DFT results

Crystal; System; Theory; Mean Z* of La [e]; Mean Z* of Hf [e]; Mean Z* of Zr [e]; Mean Z* of O [e]; Mean Z* of H [e]
tetragonal (P42/nmc) Hf0.5Zr0.5O2 with La on 3.12% of the cation sites and H on 1.56% of the anion sites; stress-free, one quasi-random Zr16Hf15LaO63H cell; r²SCAN+rVV10; 4.12; 5.30; 5.38; -2.68; -0.96